First-principles data

With HSE06 hybrid DFT, we obtain for Ge₃C (P3m1) (biaxially strained by -0.8% in the (101̄0) plane) a mean density of states in a window of roughly ±0.2 eV centred on E_F of 0.104 states/eV per atom.
With r2SCAN meta-GGA, we obtain for MoGeO2 (R-3m) (-2% uniaxial strain along [11-20]) (remark: without LO-TO splitting) a highest phonon wavenumber at q = 0 (without LO–TO splitting) of 583 cm⁻¹.